Simulation summary

## SrAgCrSe3 (P21/m, No. 11), neutral Sr vacancy, 24 atoms per supercell, pure elements as reference
MACE-MPA-0 (machine-learned potential) results
E_f: 4.06 eV

## ordered ScCo2Mg0.5Zn0.5 (Amm2, No. 38)
PBEsol results
longitudinal sound speed in the polycrystalline material: 5.781 km s⁻¹
transverse wave speed c_T in a polycrystalline solid: 3.098 km s⁻¹
elastic-constant Debye temperature T_D: 435.8 K

## W2MoVO8 (Cmm2, No. 35), (010) surface, 6.8 Å thick
PBEsol results
mean density of states in a window of roughly ±0.2 eV centred on E_F: 0.341 states/eV per atom
spin polarisation near the Fermi level: 3.83 %
largest on-site spin moment: 0.522 Bohr magnetons

## ordered Hf0.4Zr0.4Ti0.2Se2 (Cm, No. 8), 2D sheet, layer number N = 1
rVV10 results
formation energy per atom: -1.14 eV atom⁻¹

## Na9TaV2Te12 (P3m1, No. 156)
PET-MAD-S 1.6 (machine-learned potential) results
elastic-constant Debye temperature T_D: 134.7 K

## manganese aluminum (MnAl) (Pm-3m, No. 221)
r2SCAN+rVV10 results
mean density of states in a window of roughly ±0.4 eV centred on E_F: 0.512 states/eV per atom
spin polarisation near the Fermi level: -37.59 %
largest on-site spin moment: 3.347 Bohr magnetons
measured: MnAl (τ, P4/mmm): ordered moment 1.94 μB (for Mn)

## SrAgZn2In (Imm2, No. 44)
BEEF-vdW results
calculated band gap: 0.00 eV

## Hf2NiCu3Ga2 (P3m1, No. 156), (11-20) surface, 4.1 Å thick
PBEsol results
vacuum work function: 4.41 eV

## La4SbSe2S (Imma, No. 74), (110) surface, 15.2 Å thick
LDA results
remark: doubtful: it includes the strain energy of another functional's geometry
surface formation energy: 0.64 J/m^2

## bcc gold, Sc substitutional, sublattice concentration 1/32
PET-MAD-S 1.6 (machine-learned potential) results
energy of substitution: -2.66 eV

## CuZn3Ga (Cmcm, No. 63), (100) surface, 8.6 Å thick
LDA results
surface formation energy: 1.01 J/m^2

## D022 TaNi3, (100) surface, 3.6 Å thick
LDA results
calculated band gap: 0.00 eV

## Sc2Rh3Ga (P-3m1, No. 164), neutral Sc vacancy (site 1 of 3), 36-atom supercell
MS0 results
mean density of states in a window of roughly ±0.4 eV centred on E_F: 0.316 states/eV per atom

## Mn6BGe2 (P-62m, No. 189)
r2SCAN results
formation energy per atom: -0.23 eV atom⁻¹

## Pd2NiGe4 (C2/m, No. 12)
HSE06 results
mean density of states in a window of roughly ±0.4 eV centred on E_F: 0.314 states/eV per atom

## Ga4BAs4Sb (R3m, No. 160), (11-20) surface, 5.9 Å thick
BEEF-vdW results
remark: doubtful: it includes the strain energy of another functional's geometry
surface formation energy: 0.40 J/m^2